| formula | symmetry | system | method | remark | empty surface states below conduction bottom [eV] | tensile surface stress averaged over directions [N/m] |
|---|---|---|---|---|---|---|
| chalcopyrite MgSiP2 | I-42d | (110) surface, ending in P over MgSi | r²SCAN | - | 0.21 | 0.9 |
| KMnAs(001) surface | P4/nmm, No. 129 | outermost layer K, subsurface As | r2SCAN+rVV10 | The ionisation energy lies outside the usual range, so it may be wrong | 0.81 | 0.5 |
| rock salt ZnO(210) surface | Fm-3m, No. 225 | outermost layer ZnO, subsurface ZnO | r²SCAN | - | 0.15 | 1.5 |
| SmBS₃(010) surface | Pna2₁, No. 33 | outermost layer S, subsurface S | r²SCAN | 4f levels left out | 0.21 | 0.5 |
| Li₂FeBr₄(110) surface | Cmmm, No. 65 | outermost layer half a plane of Li, subsurface 2 Br | r2SCAN+U | - | 0.26 | -0.1 |
| Ba₃Hf₂S₇(001) surface | I4/mmm, No. 139 | outermost layer S, subsurface Ba | r2SCAN+rVV10 | - | 0.16 | 0.5 |
| Mg2GaPN4 | Pmn21 | (110) surface, ending in Ga over N | r²SCAN | - | 0.47 | 0.2 |
| ordered Sn₀.₂₅Ge₀.₅Si₀.₂₅(101) surface | I-42d, No. 122 | outermost layer half a plane of Ge, subsurface Sn | r²SCAN | - | 0.49 | 2.3 |
| ScNbIr₂Sb₂(010) surface | Pmn2₁, No. 31 | outermost layer ScSb, subsurface Ir | r²SCAN | - | 0.42 | 1.4 |
| W(PO₄)F(110) surface | C2/c, No. 15 | outermost layer half a plane of W, subsurface F | r2SCAN+U | - | 0.24 | 0.2 |
| Al₄SnO₇(110) surface | Pmn2₁, No. 31 | outermost layer O, subsurface Sn | r²SCAN | - | 0.32 | -0.3 |
| NiMnIn₂O₆(010) surface | P2₁/c, No. 14 | outermost layer O, subsurface O and InO | r2SCAN+U | - | 0.41 | 1.2 |
| chalcopyrite BeGeAs₂(001) surface | - | outermost layer half a plane of As, subsurface BeGe | r²SCAN | - | 0.43 | 0.8 |
| antiperovskite Ca₃BiN(210) surface | Pm-3m, No. 221 | outermost layer half a plane of CaBi, subsurface Ca₂N | r²SCAN | - | 0.15 | 0.1 |
| LuCuO2 | P63/mmc | (10-11) surface, ending in half a plane of Lu over O | r²SCAN | - | 1.14 | 0.0 |
| chalcopyrite Ga2AsP | I-42d | (001) surface, ending in half a plane of Ga over AsP | r²SCAN | - | 0.51 | 0.0 |
| BaO(0001) surface | P6₃/mmc, No. 194 | outermost layer BaO, subsurface BaO | r2SCAN+rVV10 | - | 0.16 | 1.2 |
| La₂Zn₂O₅(001) surface | Pnma, No. 62 | outermost layer 2 O, subsurface 2 O, O and Zn | r²SCAN | - | 0.32 | -0.1 |
| K₂Fe(SO₄)₂·6H₂O(10-2) surface | P2₁/c, No. 14 | outermost layer half a plane of H, subsurface half a plane of H and H | r2SCAN+U | - | 0.36 | 0.4 |
| RhF3 | R-3c | (10-10) surface, ending in RhF3 over RhF3 | r²SCAN | - | 0.89 | 0.1 |
| Sr₃BiP(100) surface | Pnma, No. 62 | outermost layer 2 Sr, subsurface Bi | r2SCAN+rVV10 | - | 0.23 | 0.0 |
| Ca₃Si₈P₁₄(100) surface | P2₁/c, No. 14 | outermost layer P, subsurface P, P and 2 Si | r²SCAN | - | 0.14 | 1.8 |
| BiTaO₄(01-1) surface | P-1, No. 2 | outermost layer O, subsurface O and TaO | r²SCAN | - | 0.37 | 0.4 |
| triclinic WO₃(100) surface | P-1, No. 2 | outermost layer half a plane of O, subsurface O and W | r²SCAN | - | 0.28 | 3.5 |